{"formula": "Cs2Ga6Ge3Te14", "sg": "P-3m1", "xc": "r²SCAN+rVV10", "5p orbital population per Cs atom (occupied states)": 6.0, "occupied Cs 5p band center relative to the valence band maximum [eV]": -8.58, "4s orbital population per Ga atom (occupied states)": 1.1, "occupied Ga 4s band center relative to the valence band maximum [eV]": -7.01, "4p orbital population per Ga atom (occupied states)": 1.9, "4s orbital population per Ge atom (occupied states)": 1.6}
{"formula": "CaYAg2Ga4", "sg": "Amm2", "xc": "r2SCAN meta-GGA", "4d orbital population per Y atom (occupied states)": 2.1, "normalized first moment of the occupied Y 4d projected density of states about E_F [eV]": -2.48, "4d orbital population per Ag atom (occupied states)": 9.7, "normalized first moment of the occupied Ag 4d projected density of states about E_F [eV]": -5.50, "4s orbital population per Ga atom (occupied states)": 1.2, "normalized first moment of the occupied Ga 4s projected density of states about E_F [eV]": -6.66}
{"formula": "CrMnRu2", "sg": "Amm2", "xc": "r2SCAN meta-GGA", "3d orbital population per Cr atom (occupied states)": 5.0, "normalized first moment of the occupied Cr 3d projected density of states about E_F [eV]": -2.27, "3d orbital population per Mn atom (occupied states)": 5.6, "normalized first moment of the occupied Mn 3d projected density of states about E_F [eV]": -2.90, "4d orbital population per Ru atom (occupied states)": 7.3, "normalized first moment of the occupied Ru 4d projected density of states about E_F [eV]": -2.84}
{"formula": "SrAg2FeF8", "sg": "P2/m", "xc": "r²SCAN+U", "4d orbital population per Ag atom (occupied states)": 9.6, "occupied Ag 4d band center relative to the valence band maximum [eV]": -1.59, "3d orbital population per Fe atom (occupied states)": 5.5, "occupied Fe 3d band center relative to the valence band maximum [eV]": -6.26, "2p orbital population per F atom (occupied states)": 5.7, "occupied F 2p band center relative to the valence band maximum [eV]": -3.45}
{"formula": "Ba2MgB2S6", "sg": "C2/m", "xc": "r2SCAN meta-GGA", "5p orbital population per Ba atom (occupied states)": 6.0, "occupied Ba 5p band center relative to the valence band maximum [eV]": -12.13, "2p orbital population per B atom (occupied states)": 2.3, "3p orbital population per S atom (occupied states)": 4.9, "occupied S 3p band center relative to the valence band maximum [eV]": -2.29}
{"formula": "Ba2Mg3Ge4", "sg": "C2/m", "xc": "r2SCAN meta-GGA", "5p orbital population per Ba atom (occupied states)": 6.0, "normalized first moment of the occupied Ba 5p projected density of states about E_F [eV]": -14.01, "4s orbital population per Ge atom (occupied states)": 1.6, "normalized first moment of the occupied Ge 4s projected density of states about E_F [eV]": -8.65, "4p orbital population per Ge atom (occupied states)": 3.8, "normalized first moment of the occupied Ge 4p projected density of states about E_F [eV]": -2.59}
{"formula": "YAu4Zn3", "sg": "R-3m", "xc": "r2SCAN meta-GGA", "4d orbital population per Y atom (occupied states)": 2.2, "normalized first moment of the occupied Y 4d projected density of states about E_F [eV]": -2.55, "5d orbital population per Au atom (occupied states)": 9.7, "normalized first moment of the occupied Au 5d projected density of states about E_F [eV]": -4.96, "3d orbital population per Zn atom (occupied states)": 10, "normalized first moment of the occupied Zn 3d projected density of states about E_F [eV]": -7.70}
{"formula": "ZrRuPtZn", "sg": "F-43m", "xc": "r2SCAN meta-GGA", "3d orbital population per Zn atom (occupied states)": 10, "normalized first moment of the occupied Zn 3d projected density of states about E_F [eV]": -7.35}
{"formula": "Yb3AuIn3Ge2", "sg": "P-62m", "xc": "r2SCAN meta-GGA", "4p orbital population per Ge atom (occupied states)": 2.9, "normalized first moment of the occupied Ge 4p projected density of states about E_F [eV]": -2.82}
{"formula": "Ti3WCo2", "sg": "P4/mmm", "xc": "r2SCAN meta-GGA", "3d orbital population per Ti atom (occupied states)": 2.9, "normalized first moment of the occupied Ti 3d projected density of states about E_F [eV]": -2.01, "5d orbital population per W atom (occupied states)": 5.2, "normalized first moment of the occupied W 5d projected density of states about E_F [eV]": -2.01, "3d orbital population per Co atom (occupied states)": 7.8, "normalized first moment of the occupied Co 3d projected density of states about E_F [eV]": -2.42}
{"formula": "Ac2MgVO6", "sg": "R-3", "xc": "r²SCAN+U", "6d orbital population per Ac atom (occupied states)": 1.1, "occupied Ac 6d band center relative to the valence band maximum [eV]": -3.97, "5f orbital population per Ac atom (occupied states)": 0.4, "occupied Ac 5f band center relative to the valence band maximum [eV]": -3.49, "3d orbital population per V atom (occupied states)": 2.9, "occupied V 3d band center relative to the valence band maximum [eV]": -3.66}
{"formula": "CuGaZrS3", "sg": "Cmcm", "xc": "r2SCAN meta-GGA", "3p orbital population per S atom (occupied states)": 4.7, "occupied S 3p band center relative to the valence band maximum [eV]": -3.53}